Simulation summary

Compound & Symmetry & System & Functional & Density of states within about 0.4 eV of the Fermi level [states/eV per atom] \\
\hline
Mo3Si5C8 & #160 & silicon-site phosphorus (PSi) (site 4 of 5), 5% P-doped & SCAN+rVV10 & 0.355 \\
A15 Mo3Al & Pm-3n & Zr substituting for Al, 1 in 8 & DFT (LDA) & 0.505 \\